| Compound | Symmetry | System | Method | Result |
|---|---|---|---|---|
| BiGeO6Ti | P-31c, #163 | - | DFT (r2SCAN) | field gradient Vzz (Bi) -6.65 ×10²¹ V/m²; field gradient's asymmetry (Bi) 0.00; quadrupole coupling size (Bi) 67.9 MHz; highest NQR line (Bi) 11.3 MHz; field gradient Vzz (Ti) 3.07 ×10²¹ V/m²; field gradient's asymmetry (Ti) 0.00 |
| BaCaO7Ta2 | Immm, #71 | - | DFT (r2SCAN) | elastic constant (C11) 345 GPa; elastic constant (C12) 78.2 GPa; elastic constant (C13) 82.2 GPa; elastic constant (C22) 344 GPa; elastic constant (C23) 65.7 GPa; elastic constant (C33) 179 GPa |
| Pd5AuSn3 | P63/mcm | - | DFT (r2SCAN) | width of hyperbolic range 0.00 eV; mean interband ε2 from 800 to 2500 nm 39 |
| CuNpO2(TeO3)2 | P-1 | - | r2SCAN+U+rVV10 | electrons per atom (filled shells, Cu 3d) 9.2; band centre from the valence band top (filled shells, Cu 3d) -3.61 eV; electrons per atom (filled shells, Np 6d) 1.7; band centre from the valence band top (filled shells, Np 6d) -3.90 eV; electrons per atom (filled shells, Np 5f) 3.6; band centre from the valence band top (filled shells, Np 5f) -1.64 eV |
| BaMg3Rh2 | Cmcm, #63 | - | DFT (r2SCAN) | width of hyperbolic range 0.00 eV; mean interband ε2 from 800 to 2500 nm 34 |
| CaSe2Sr | P4/nmm, #129 | - | r2SCAN+rVV10 | distance to the next valence band 0.00 eV |
| Co2InNb2Sb | I-42d, #122 | Sb-121 Mossbauer data | DFT (r2SCAN) | isomer shift against InSb (Sb) 3.16 mm/s; quadrupole coupling (Sb) -0.48 mm/s; field gradient Vzz (Sb) 1.10 ×10²¹ V/m²; field gradient's asymmetry (Sb) 0.00 |
| HfW8Zr3 | R3m, #160 | - | DFT (r2SCAN) | formation energy -0.14 eV/atom |